Crystal  Symmetry  Method  Result
sodium rhodium hydride Na₂RhH₅  Fmm2, orthorhombic  r2SCAN  calculated bandgap energy 1.03 eV
promethium yttrium sulfide Pm₃Y₂S₄  P-3m1, trigonal  r2SCAN+rVV10  heat of formation -2.08 eV atom⁻¹